Simulation summary

Hf<sub>2</sub>MoWS<sub>4</sub>Te<sub>4</sub> (Cm, monoclinic); r2SCAN+D3(BJ) (remark: doubtful: it includes the strain energy of another functional's geometry); formation energy: -0.82 eV/atom
Hg2STe (I-42d), (110) surface, 6.6 Å film; PBEsol+D3(BJ); ionization energy: 5.19 eV
Bi<sub>5</sub>SbS<sub>3</sub>Te<sub>6</sub> (Cm, monoclinic), 2D sheet, N = 2 layers; r2SCAN+D3(BJ)+SOC (remark: doubtful); work function: 4.88 eV
Mn2Ir2Ni5 (C2/m); LDA; net magnetic moment: 0.66 μB/atom